Relaxed structures from a DFT study of interstitial H at the coincidence interface of Al3Sc(111) with N-terminated wurtzite AlN(000-1)

They can include metastable forms and reference structures, such as a clean host or a free molecule. Learned potentials proposed many of the starting structures, and made any amorphous part.

A periodic cell (Al133HN52Sc27), relaxed in r2SCAN with the first 42 atoms held:
213
Lattice="11.5584 0 0 -5.7792 10.0099 0 0.4357 -1.8215 26.6868" pbc="T T T"
Al 9.463 2.091 21.524
N 1.896 -0.734 21.646
N 5.02 0.044 21.645
N 8.093 0.797 21.587
N -0.288 1.554 21.588
N 5.932 3.157 21.632
N -2.54 3.924 21.591
N 0.586 4.606 21.641
N 3.678 5.422 21.628
N -1.651 6.96 21.646
N 4.521 8.515 21.634
N 2.839 2.342 21.706
N 6.767 6.238 21.708
N 1.432 7.695 21.701
Al 0.093 -0.245 22.242
Al 3.24 0.523 22.241
Al 6.345 1.363 22.238
Al 4.173 3.673 22.249
Al -1.172 5.153 22.244
Al 1.919 5.875 22.246
Al 4.947 6.727 22.242
Al -3.413 7.491 22.241
Al -0.34 8.261 22.237
Al 8.54 -0.987 22.253
Al 1.031 2.829 22.266
Al 7.252 4.425 22.26
Al 2.216 -0.417 24.783
Al 5.123 -0.433 24.786
Al 5.075 4.538 24.823
Al 2.209 4.629 24.821
Al -2.12 7.066 24.789
Al 3.72 7.064 24.816
Al 8.05 -0.421 24.884
Al 10.939 -0.405 24.853
Al 6.552 2.018 24.858
Al 0.74 2.106 24.886
Sc 3.612 2.074 24.883
Al 7.989 4.525 24.888
Al -0.712 4.599 24.859
Sc 6.587 7.032 24.88
Sc 0.801 7.121 24.885
Sc 9.444 2.069 24.973
Al 3.229 2.215 0.536
Al 1.766 4.747 0.54
Al 4.668 4.71 0.523
Al 0.322 7.235 0.523
Al 6.1 7.206 0.539
Al -3.995 9.738 0.536
Al -1.121 9.729 0.535
Al 1.806 9.728 0.539
Al 4.684 9.735 0.521
Sc 0.36 2.246 0.579
Sc 6.122 2.188 0.576
Al 9.024 2.213 0.575
Al -1.115 4.747 0.578
Al 7.54 4.71 0.576
Sc -2.588 7.237 0.581
Sc 3.225 7.228 0.578
Al 6.111 0.545 2.919
Sc 9.007 0.543 2.917
Al 0.334 0.555 2.923
Sc 3.217 0.552 2.914
Al 4.664 3.047 2.92
Al 7.555 3.049 2.942
Al -1.112 3.059 2.943
Al 1.776 3.061 2.917
Al -2.567 5.558 2.946
Sc 0.33 5.568 2.919
Al 3.216 5.56 2.924
Sc 6.099 5.553 2.92
Al -4.013 8.058 2.92
Al -1.123 8.061 2.925
Al 1.778 8.06 2.925
Al 4.662 8.054 2.924
Al 1.761 1.387 5.282
Al 4.661 1.384 5.28
Al 7.557 1.371 5.292
Al 10.437 1.378 5.297
Al 0.326 3.901 5.294
Sc 3.208 3.889 5.272
Al 6.097 3.891 5.299
Sc 8.989 3.888 5.335
Al -1.117 6.39 5.305
Al 1.767 6.391 5.3
Al 4.653 6.388 5.3
Al 7.533 6.386 5.304
Al -2.57 8.883 5.29
Sc 0.328 8.89 5.278
Al 3.215 8.887 5.298
Sc 6.099 8.883 5.279
Al 4.597 -0.289 7.649
Al 3.23 2.172 7.641
Sc 6.14 2.181 7.639
Sc 0.317 2.273 7.65
Al 7.509 -0.314 7.684
Al 10.44 -0.26 7.656
Al 1.787 -0.243 7.653
Al 8.992 2.211 7.701
Al -1.133 4.723 7.712
Al 1.799 4.704 7.676
Al 4.673 4.702 7.654
Al 7.531 4.71 7.716
Sc -2.622 7.187 7.676
Al 0.289 7.211 7.662
Sc 3.204 7.225 7.683
Al 6.091 7.257 7.7
Al 0.443 0.663 9.894
Al 4.677 2.866 9.883
Al -1.294 8.116 9.916
Al 5.91 0.38 10.022
Al 2.006 2.979 10.028
Al 3.26 5.512 10.007
Al 1.696 8.003 10.043
Al 4.66 8.146 10.036
Al -4.087 8.303 10.026
Sc 8.892 0.54 10.088
Al -1.139 3.049 10.106
Al 7.531 3.019 10.076
Sc 0.362 5.474 10.088
Sc 6.123 5.608 10.136
Al -2.579 5.539 10.175
Sc 3.237 0.565 11.968
H 5.703 5.213 12.084
Sc 0.066 -0.535 12.31
Al 6.408 1.563 12.341
Sc 3.886 3.878 12.271
Al -3.099 7.443 12.321
Sc -0.014 8.4 12.3
Al 0.768 2.704 12.357
Al 7.542 4.298 12.416
Al -1.23 4.95 12.436
Al 1.925 6.191 12.431
Al 4.626 6.723 12.429
Al 9.42 2.16 12.453
Al 2.951 8.911 12.452
N 3.248 0.556 14.157
N -3.407 7.46 14.249
N 6.381 1.343 14.294
N 0.995 2.859 14.302
N 4.115 3.648 14.342
N 7.253 4.419 14.318
N 5.022 6.71 14.341
N 8.571 -0.975 14.41
N 0.138 -0.241 14.386
N 9.463 2.067 14.388
N -1.187 5.159 14.358
N 1.894 5.943 14.382
N -0.3 8.27 14.363
Al 1.947 -0.734 14.801
Al 5.01 0.069 14.806
Al 2.79 2.329 14.796
Al 5.899 3.143 14.828
Al 6.801 6.21 14.826
Al -1.623 6.97 14.839
Al 8.131 0.808 14.896
Al -0.317 1.555 14.874
Al -2.529 3.877 14.872
Al 0.586 4.652 14.864
Al 3.675 5.438 14.883
Al 1.466 7.74 14.893
Al 4.569 8.497 14.892
N 1.938 -0.74 16.72
N 5.01 0.059 16.724
N 2.796 2.329 16.713
N 5.911 3.131 16.738
N 6.803 6.213 16.735
N -1.651 6.969 16.747
N 8.128 0.817 16.818
N -0.319 1.577 16.801
N -2.538 3.882 16.799
N 0.583 4.645 16.767
N 3.685 5.43 16.782
N 1.455 7.732 16.785
N 4.571 8.495 16.786
Al 8.568 -1.008 17.3
Al 0.148 -0.244 17.263
Al 3.242 0.553 17.29
Al 6.329 1.339 17.283
Al 9.466 2.092 17.34
Al 1.042 2.857 17.288
Al 4.124 3.622 17.272
Al 7.228 4.422 17.282
Al -1.188 5.181 17.283
Al 1.904 5.938 17.308
Al 5.026 6.705 17.306
Al -3.42 7.479 17.292
Al -0.322 8.264 17.277
N 8.55 -1.021 19.199
N 0.143 -0.253 19.171
N 3.234 0.551 19.197
N 6.316 1.334 19.18
N 1.063 2.853 19.189
N 4.131 3.625 19.185
N 7.221 4.44 19.185
N -1.183 5.192 19.183
N 1.901 5.931 19.208
N 5.016 6.71 19.207
N -3.428 7.477 19.2
N -0.322 8.261 19.194
N 9.466 2.092 19.334
Al 1.912 -0.743 19.744
Al 5.004 0.039 19.744
Al 8.046 0.74 19.68
Al -0.21 1.538 19.681
Al 5.906 3.14 19.739
Al -2.562 3.995 19.684
Al 0.586 4.639 19.746
Al 3.682 5.421 19.733
Al -1.645 6.979 19.742
Al 4.557 8.501 19.738
Al 2.83 2.346 19.773
Al 6.778 6.226 19.775
Al 1.44 7.708 19.766

A periodic cell (Al133HN52Sc27), relaxed in r2SCAN with the first 42 atoms held:
213
Lattice="11.5584 0 0 -5.7792 10.0099 0 0.4357 -1.8215 26.6868" pbc="T T T"
Al 9.463 2.091 21.524
N 1.896 -0.734 21.646
N 5.02 0.044 21.645
N 8.093 0.797 21.587
N -0.288 1.554 21.588
N 5.932 3.157 21.632
N -2.54 3.924 21.591
N 0.586 4.606 21.641
N 3.678 5.422 21.628
N -1.651 6.96 21.646
N 4.521 8.515 21.634
N 2.839 2.342 21.706
N 6.767 6.238 21.708
N 1.432 7.695 21.701
Al 0.093 -0.245 22.242
Al 3.24 0.523 22.241
Al 6.345 1.363 22.238
Al 4.173 3.673 22.249
Al -1.172 5.153 22.244
Al 1.919 5.875 22.246
Al 4.947 6.727 22.242
Al -3.413 7.491 22.241
Al -0.34 8.261 22.237
Al 8.54 -0.987 22.253
Al 1.031 2.829 22.266
Al 7.252 4.425 22.26
Al 2.216 -0.417 24.783
Al 5.123 -0.433 24.786
Al 5.075 4.538 24.823
Al 2.209 4.629 24.821
Al -2.12 7.066 24.789
Al 3.72 7.064 24.816
Al 8.05 -0.421 24.884
Al 10.939 -0.405 24.853
Al 6.552 2.018 24.858
Al 0.74 2.106 24.886
Sc 3.612 2.074 24.883
Al 7.989 4.525 24.888
Al -0.712 4.599 24.859
Sc 6.587 7.032 24.88
Sc 0.801 7.121 24.885
Sc 9.444 2.069 24.973
Al 3.235 2.216 0.537
Al 1.773 4.75 0.54
Al 4.673 4.712 0.523
Al 0.328 7.237 0.523
Al 6.106 7.208 0.539
Al -3.988 9.74 0.536
Al -1.115 9.732 0.536
Al 1.812 9.73 0.538
Al 4.69 9.737 0.521
Sc 0.366 2.248 0.578
Sc 6.128 2.191 0.576
Al 9.031 2.215 0.575
Al -1.109 4.748 0.577
Al 7.547 4.712 0.576
Sc -2.582 7.239 0.58
Sc 3.231 7.23 0.578
Sc 9.017 0.547 2.917
Al 0.345 0.56 2.923
Sc 3.23 0.556 2.916
Al 6.123 0.55 2.918
Al -1.1 3.062 2.943
Al 1.788 3.065 2.918
Al 4.676 3.051 2.921
Al 7.566 3.052 2.942
Al -2.556 5.561 2.944
Sc 0.343 5.571 2.918
Al 3.227 5.564 2.924
Sc 6.109 5.557 2.917
Al -4.001 8.062 2.919
Al -1.111 8.066 2.923
Al 1.79 8.064 2.924
Al 4.673 8.058 2.923
Al 1.778 1.393 5.284
Al 4.681 1.391 5.284
Al 7.574 1.378 5.295
Al 10.452 1.382 5.299
Al 0.344 3.906 5.297
Sc 3.226 3.895 5.274
Al 6.115 3.896 5.297
Sc 9.009 3.892 5.336
Al -1.099 6.396 5.298
Al 1.786 6.397 5.301
Al 4.67 6.395 5.3
Al 7.55 6.39 5.298
Al -2.55 8.89 5.285
Sc 0.345 8.897 5.275
Al 3.231 8.893 5.3
Sc 6.117 8.891 5.276
Al 4.623 -0.281 7.647
Al 3.255 2.178 7.647
Al 7.528 -0.308 7.682
Al 10.457 -0.255 7.657
Al 1.81 -0.235 7.651
Sc 6.167 2.196 7.652
Al 9.012 2.221 7.704
Sc 0.337 2.277 7.656
Al -1.106 4.727 7.705
Al 1.827 4.706 7.683
Al 4.695 4.71 7.653
Al 7.562 4.72 7.705
Sc -2.596 7.198 7.658
Al 0.316 7.218 7.654
Sc 3.229 7.226 7.696
Al 6.113 7.271 7.684
Al 0.456 0.652 9.895
Al 4.698 2.901 9.885
Al -1.254 8.117 9.895
Al 5.924 0.386 10.024
Al 2.028 2.971 10.027
Al 3.304 5.513 10.047
Al 1.709 8.017 10.045
Al -4.05 8.314 10.023
Sc 8.901 0.551 10.083
Al -1.102 3.051 10.109
Al 7.556 3.05 10.103
Sc 0.392 5.469 10.081
Al -2.55 5.563 10.114
Sc 6.17 5.647 10.08
Al 4.675 8.149 10.051
Sc 3.237 0.55 11.971
Sc 0.091 -0.55 12.316
Al 0.786 2.649 12.35
Sc 3.852 3.82 12.304
Al -3.152 7.384 12.33
Sc -0.016 8.4 12.302
Al 6.298 1.605 12.351
Al 9.482 2.012 12.426
Al 7.159 4.407 12.416
Al -1.159 5.2 12.418
Al 1.935 6.202 12.422
Al 4.764 6.616 12.422
Al 2.989 8.865 12.434
H 9.015 3.875 12.458
N 3.236 0.547 14.166
N 6.367 1.334 14.301
N 9.449 2.073 14.343
N 0.986 2.856 14.295
N 7.233 4.415 14.331
N -1.197 5.164 14.333
N -3.426 7.459 14.27
N 8.572 -0.981 14.39
N 0.129 -0.247 14.392
N 4.094 3.638 14.371
N 1.895 5.938 14.369
N 5.012 6.702 14.369
N -0.303 8.269 14.367
Al 1.938 -0.74 14.813
Al 5 0.063 14.812
Al 2.774 2.317 14.809
Al 5.882 3.131 14.838
Al -2.545 3.88 14.847
Al 6.79 6.21 14.846
Al -1.636 6.977 14.837
Al 8.12 0.803 14.878
Al -0.328 1.553 14.863
Al 0.579 4.649 14.852
Al 3.667 5.434 14.894
Al 1.465 7.737 14.887
Al 4.563 8.489 14.895
N 1.931 -0.742 16.729
N 5.002 0.055 16.729
N 2.784 2.322 16.722
N 5.903 3.126 16.746
N 6.797 6.209 16.749
N -1.656 6.965 16.745
N 8.125 0.815 16.804
N -0.331 1.578 16.791
N -2.542 3.879 16.78
N 0.574 4.645 16.757
N 3.675 5.427 16.79
N 1.452 7.73 16.78
N 4.563 8.494 16.789
Al 8.563 -1.008 17.3
Al 0.139 -0.243 17.262
Al 3.235 0.549 17.296
Al 6.325 1.334 17.281
Al 9.458 2.092 17.336
Al 1.031 2.856 17.285
Al 4.115 3.618 17.274
Al 7.224 4.417 17.281
Al -1.196 5.178 17.279
Al 1.896 5.937 17.309
Al 5.018 6.703 17.309
Al -3.425 7.476 17.296
Al -0.326 8.26 17.276
N 8.546 -1.021 19.198
N 0.139 -0.251 19.17
N 3.232 0.549 19.201
N 6.315 1.33 19.179
N 1.057 2.853 19.186
N 4.127 3.622 19.187
N 7.22 4.437 19.184
N -1.188 5.189 19.179
N 1.895 5.93 19.208
N 5.012 6.71 19.209
N -3.431 7.476 19.203
N -0.324 8.258 19.193
N 9.461 2.092 19.33
Al 1.909 -0.744 19.744
Al 5.002 0.037 19.743
Al 8.043 0.739 19.682
Al -0.214 1.537 19.681
Al 5.903 3.137 19.738
Al -2.565 3.994 19.686
Al 0.582 4.638 19.747
Al 3.678 5.419 19.733
Al -1.648 6.977 19.742
Al 4.554 8.501 19.738
Al 2.826 2.345 19.773
Al 6.775 6.224 19.774
Al 1.437 7.707 19.766

A periodic cell (Al133HN52Sc27), relaxed in r2SCAN with the first 42 atoms held:
213
Lattice="11.5584 0 0 -5.7792 10.0099 0 0.4357 -1.8215 26.6868" pbc="T T T"
Al 9.463 2.091 21.524
N 1.896 -0.734 21.646
N 5.02 0.044 21.645
N 8.093 0.797 21.587
N -0.288 1.554 21.588
N 5.932 3.157 21.632
N -2.54 3.924 21.591
N 0.586 4.606 21.641
N 3.678 5.422 21.628
N -1.651 6.96 21.646
N 4.521 8.515 21.634
N 2.839 2.342 21.706
N 6.767 6.238 21.708
N 1.432 7.695 21.701
Al 0.093 -0.245 22.242
Al 3.24 0.523 22.241
Al 6.345 1.363 22.238
Al 4.173 3.673 22.249
Al -1.172 5.153 22.244
Al 1.919 5.875 22.246
Al 4.947 6.727 22.242
Al -3.413 7.491 22.241
Al -0.34 8.261 22.237
Al 8.54 -0.987 22.253
Al 1.031 2.829 22.266
Al 7.252 4.425 22.26
Al 2.216 -0.417 24.783
Al 5.123 -0.433 24.786
Al 5.075 4.538 24.823
Al 2.209 4.629 24.821
Al -2.12 7.066 24.789
Al 3.72 7.064 24.816
Al 8.05 -0.421 24.884
Al 10.939 -0.405 24.853
Al 6.552 2.018 24.858
Al 0.74 2.106 24.886
Sc 3.612 2.074 24.883
Al 7.989 4.525 24.888
Al -0.712 4.599 24.859
Sc 6.587 7.032 24.88
Sc 0.801 7.121 24.885
Sc 9.444 2.069 24.973
Al 3.236 2.223 0.537
Al 4.674 4.718 0.522
Al 1.773 4.756 0.54
Al 0.329 7.243 0.524
Al 6.107 7.214 0.54
Al -3.987 9.746 0.536
Al -1.114 9.738 0.535
Al 1.813 9.736 0.538
Al 4.691 9.743 0.521
Sc 6.13 2.197 0.577
Al 9.032 2.221 0.576
Sc 0.367 2.254 0.58
Al 7.548 4.718 0.576
Al -1.108 4.754 0.578
Sc -2.581 7.245 0.58
Sc 3.232 7.236 0.578
Al 0.347 0.572 2.926
Sc 3.232 0.568 2.914
Al 6.125 0.561 2.917
Sc 9.02 0.559 2.918
Al -1.098 3.074 2.945
Al 1.79 3.076 2.919
Al 4.678 3.062 2.922
Al 7.569 3.063 2.943
Al -2.553 5.572 2.944
Sc 0.345 5.581 2.92
Al 3.228 5.575 2.925
Sc 6.11 5.567 2.918
Al -4 8.074 2.92
Al -1.108 8.077 2.922
Al 1.792 8.074 2.924
Al 4.676 8.07 2.924
Al 1.781 1.412 5.289
Al 4.683 1.409 5.283
Al 7.578 1.395 5.293
Al 10.456 1.4 5.307
Al 0.348 3.923 5.304
Sc 3.228 3.914 5.276
Al 6.118 3.91 5.296
Sc 9.014 3.91 5.336
Al -1.095 6.413 5.3
Al 1.788 6.414 5.302
Al 4.672 6.411 5.298
Al 7.551 6.408 5.295
Al -2.548 8.91 5.281
Sc 0.348 8.914 5.273
Al 3.235 8.911 5.298
Sc 6.119 8.909 5.28
Al 4.629 -0.258 7.642
Al 3.258 2.202 7.648
Sc 6.173 2.215 7.646
Sc -2.597 7.226 7.646
Al 7.539 -0.284 7.676
Al 1.815 -0.21 7.653
Al 10.464 -0.229 7.664
Al 9.02 2.244 7.711
Sc 0.34 2.303 7.674
Al 1.825 4.732 7.7
Al 4.698 4.726 7.652
Al 7.563 4.741 7.702
Al -1.101 4.758 7.715
Al 0.319 7.239 7.656
Sc 3.241 7.247 7.683
Al 6.117 7.289 7.686
Al 0.474 0.685 9.916
Al 4.713 2.906 9.885
Al -1.277 8.15 9.893
Al 5.94 0.4 10.024
Al 2.036 3.009 10.029
Al 3.309 5.529 10.033
Al 1.73 8.055 10.006
Al 4.67 8.167 10.05
Al -4.049 8.328 10.022
Sc 8.919 0.572 10.09
Al 7.571 3.08 10.1
Sc 0.381 5.53 10.136
Al -2.564 5.594 10.087
Sc 6.165 5.659 10.085
Al -1.107 3.086 10.17
Sc 3.246 0.546 11.968
H 0.249 6.084 12.084
Sc 0.09 -0.553 12.314
Al 0.807 2.579 12.338
Sc 3.872 3.836 12.298
Al -3.236 7.314 12.322
Sc 0.013 8.344 12.27
Al 6.355 1.589 12.357
Al 9.297 2.199 12.443
Al 7.327 4.388 12.443
Al -1.437 4.935 12.416
Al 2.094 6.269 12.429
Al 4.822 6.627 12.439
Al 2.984 8.879 12.442
N 3.238 0.534 14.157
N 6.366 1.326 14.306
N 0.977 2.84 14.273
N -1.203 5.145 14.319
N 1.896 5.926 14.341
N -3.426 7.444 14.265
N -0.305 8.248 14.34
N 8.575 -0.983 14.403
N 0.128 -0.249 14.388
N 9.441 2.067 14.367
N 4.096 3.629 14.364
N 7.222 4.406 14.374
N 5.018 6.7 14.387
Al 1.938 -0.749 14.807
Al 5.003 0.045 14.799
Al 2.773 2.307 14.796
Al 5.879 3.123 14.848
Al 0.574 4.64 14.832
Al -1.635 6.957 14.825
Al 8.12 0.795 14.89
Al -0.341 1.546 14.866
Al -2.554 3.87 14.872
Al 3.671 5.425 14.891
Al 6.788 6.199 14.862
Al 1.465 7.729 14.877
Al 4.564 8.487 14.9
N 1.93 -0.749 16.724
N 5.002 0.042 16.72
N 2.781 2.316 16.712
N 0.575 4.638 16.742
N -1.655 6.957 16.737
N 8.121 0.809 16.814
N -0.331 1.572 16.792
N 5.896 3.116 16.756
N -2.542 3.874 16.799
N 3.672 5.421 16.787
N 6.797 6.206 16.762
N 1.45 7.721 16.771
N 4.564 8.492 16.794
Al 8.561 -1.015 17.299
Al 0.141 -0.248 17.264
Al 3.235 0.542 17.29
Al 6.32 1.324 17.283
Al 9.457 2.085 17.34
Al 1.03 2.851 17.282
Al 4.11 3.612 17.275
Al 7.22 4.411 17.284
Al -1.193 5.173 17.279
Al 1.894 5.929 17.305
Al 5.016 6.699 17.31
Al -3.423 7.471 17.296
Al -0.327 8.251 17.273
N 8.544 -1.026 19.198
N 0.14 -0.254 19.172
N 3.231 0.546 19.197
N 6.312 1.325 19.181
N 1.056 2.851 19.184
N 4.124 3.619 19.188
N 7.217 4.433 19.188
N -1.185 5.187 19.179
N 1.893 5.926 19.206
N 5.01 6.706 19.21
N -3.428 7.473 19.203
N -0.324 8.254 19.191
N 9.462 2.088 19.333
Al 1.91 -0.746 19.744
Al 5.001 0.033 19.743
Al 8.042 0.735 19.682
Al -0.214 1.535 19.681
Al 5.902 3.134 19.737
Al -2.566 3.992 19.683
Al 0.582 4.635 19.748
Al 3.676 5.417 19.733
Al -1.647 6.974 19.742
Al 4.553 8.498 19.737
Al 2.825 2.342 19.773
Al 6.774 6.221 19.773
Al 1.436 7.703 19.766

A periodic cell (Al133HN52Sc27), relaxed in r2SCAN with the first 42 atoms held:
213
Lattice="11.5584 0 0 -5.7792 10.0099 0 0.4357 -1.8215 26.6868" pbc="T T T"
Al 9.463 2.091 21.524
N 1.896 -0.734 21.646
N 5.02 0.044 21.645
N 8.093 0.797 21.587
N -0.288 1.554 21.588
N 5.932 3.157 21.632
N -2.54 3.924 21.591
N 0.586 4.606 21.641
N 3.678 5.422 21.628
N -1.651 6.96 21.646
N 4.521 8.515 21.634
N 2.839 2.342 21.706
N 6.767 6.238 21.708
N 1.432 7.695 21.701
Al 0.093 -0.245 22.242
Al 3.24 0.523 22.241
Al 6.345 1.363 22.238
Al 4.173 3.673 22.249
Al -1.172 5.153 22.244
Al 1.919 5.875 22.246
Al 4.947 6.727 22.242
Al -3.413 7.491 22.241
Al -0.34 8.261 22.237
Al 8.54 -0.987 22.253
Al 1.031 2.829 22.266
Al 7.252 4.425 22.26
Al 2.216 -0.417 24.783
Al 5.123 -0.433 24.786
Al 5.075 4.538 24.823
Al 2.209 4.629 24.821
Al -2.12 7.066 24.789
Al 3.72 7.064 24.816
Al 8.05 -0.421 24.884
Al 10.939 -0.405 24.853
Al 6.552 2.018 24.858
Al 0.74 2.106 24.886
Sc 3.612 2.074 24.883
Al 7.989 4.525 24.888
Al -0.712 4.599 24.859
Sc 6.587 7.032 24.88
Sc 0.801 7.121 24.885
Sc 9.444 2.069 24.973
Al 3.237 2.218 0.534
Al 4.676 4.713 0.519
Al 1.773 4.751 0.537
Al 0.33 7.239 0.52
Al 6.108 7.21 0.537
Al -3.987 9.742 0.533
Al -1.114 9.734 0.533
Al 1.815 9.732 0.536
Al 4.691 9.739 0.519
Sc 6.131 2.192 0.576
Al 9.033 2.216 0.574
Sc 0.368 2.25 0.577
Al -1.108 4.75 0.574
Al 7.549 4.714 0.573
Sc -2.58 7.241 0.576
Sc 3.233 7.231 0.576
Sc 9.022 0.549 2.913
Al 0.349 0.561 2.919
Sc 3.232 0.562 2.909
Al 6.128 0.553 2.914
Al -1.098 3.066 2.942
Al 1.789 3.067 2.915
Al 4.679 3.054 2.918
Al 7.57 3.054 2.941
Al -2.553 5.561 2.938
Sc 0.347 5.574 2.91
Al 3.23 5.566 2.92
Sc 6.11 5.559 2.912
Al -3.999 8.065 2.912
Al -1.106 8.069 2.915
Al 1.795 8.066 2.918
Al 4.677 8.06 2.92
Al 1.781 1.399 5.28
Al 4.687 1.397 5.274
Al 7.581 1.379 5.292
Al 10.455 1.385 5.299
Al 0.348 3.913 5.296
Sc 3.229 3.896 5.267
Al 6.117 3.902 5.296
Sc 9.012 3.897 5.333
Al -1.092 6.397 5.282
Al 1.795 6.4 5.292
Al 4.673 6.397 5.294
Al 7.551 6.393 5.279
Al -2.545 8.896 5.268
Sc 0.355 8.899 5.264
Al 3.237 8.898 5.296
Sc 6.123 8.893 5.27
Al 4.629 -0.277 7.611
Al 1.814 -0.233 7.644
Al 3.256 2.181 7.645
Sc -2.598 7.19 7.607
Al 0.326 7.215 7.635
Al 7.54 -0.304 7.674
Al 10.463 -0.248 7.656
Sc 6.17 2.199 7.652
Al 9.015 2.216 7.701
Sc 0.34 2.285 7.654
Al -1.102 4.738 7.71
Al 1.825 4.714 7.68
Al 4.692 4.708 7.651
Al 7.555 4.726 7.703
Sc 3.241 7.229 7.692
Al 6.12 7.263 7.672
Al -1.24 8.132 9.794
Al 0.457 0.673 9.894
Al 4.708 2.895 9.892
Al 5.922 0.386 10.011
Al 2.028 2.982 10.027
Al 3.306 5.52 10.041
Al 1.723 8.019 10.034
Al 4.684 8.16 10.047
Al -4.036 8.317 10
Sc 8.903 0.56 10.092
Al -1.114 3.067 10.124
Al 7.561 3.067 10.118
Sc 0.384 5.492 10.1
Sc 6.157 5.639 10.081
Al -2.555 5.639 10.184
Sc 3.226 0.472 11.954
Sc -0.065 8.35 12.249
Sc 0.067 -0.528 12.309
Al 6.375 1.565 12.337
Al 0.775 2.74 12.344
Sc 3.851 3.84 12.295
Al 9.339 2.214 12.443
Al 7.402 4.423 12.432
Al -1.273 4.943 12.441
Al 1.956 6.2 12.431
Al 4.765 6.637 12.431
Al -3.275 7.438 12.363
Al 2.977 8.861 12.442
H -1.975 8.669 12.461
N 3.222 0.559 14.192
N 6.362 1.332 14.282
N 0.975 2.857 14.288
N -3.424 7.445 14.288
N 0.12 -0.24 14.384
N 9.443 2.073 14.37
N 4.096 3.635 14.357
N 7.229 4.411 14.354
N -1.204 5.16 14.358
N 1.896 5.936 14.374
N 5.009 6.702 14.378
N -0.293 8.248 14.367
N 2.79 9.026 14.394
Al 1.933 -0.734 14.812
Al 4.989 0.045 14.794
Al 2.77 2.316 14.809
Al 5.88 3.129 14.839
Al 8.118 0.799 14.88
Al -0.338 1.556 14.869
Al -2.549 3.879 14.874
Al 0.574 4.655 14.856
Al 3.668 5.43 14.896
Al 6.784 6.202 14.858
Al -1.63 6.97 14.855
Al 1.459 7.735 14.89
Al 4.56 8.491 14.897
N 1.925 -0.744 16.731
N 5.003 0.051 16.722
N 2.781 2.328 16.724
N 5.899 3.12 16.748
N 8.119 0.812 16.807
N -0.331 1.577 16.797
N -2.546 3.877 16.803
N 0.574 4.644 16.762
N 3.676 5.423 16.793
N 6.793 6.208 16.759
N -1.657 6.965 16.759
N 1.454 7.728 16.787
N 4.563 8.496 16.791
Al 8.561 -1.01 17.302
Al 0.138 -0.244 17.266
Al 3.234 0.548 17.287
Al 6.32 1.329 17.282
Al 9.455 2.088 17.338
Al 1.03 2.857 17.29
Al 4.113 3.616 17.279
Al 7.219 4.414 17.286
Al -1.196 5.177 17.285
Al 1.896 5.935 17.311
Al 5.016 6.703 17.311
Al -3.428 7.476 17.299
Al -0.325 8.261 17.277
N 8.546 -1.021 19.201
N 0.138 -0.252 19.174
N 3.231 0.549 19.198
N 6.313 1.329 19.181
N 1.056 2.852 19.191
N 4.126 3.622 19.191
N 7.216 4.436 19.189
N -1.187 5.189 19.185
N 1.895 5.929 19.211
N 5.01 6.71 19.212
N -3.432 7.476 19.207
N -0.324 8.259 19.196
N 9.46 2.089 19.334
Al 1.909 -0.744 19.743
Al 5.001 0.036 19.742
Al 8.042 0.738 19.682
Al -0.216 1.537 19.681
Al 5.902 3.136 19.739
Al -2.567 3.993 19.683
Al 0.581 4.638 19.748
Al 3.677 5.419 19.734
Al -1.648 6.977 19.741
Al 4.553 8.501 19.738
Al 2.825 2.343 19.772
Al 6.774 6.224 19.774
Al 1.437 7.706 19.765
